{"formula": "KLiMn2O4", "sg": "C2/m", "xc": "r2SCAN+U+rVV10", "formation energy [eV per atom]": -2.0}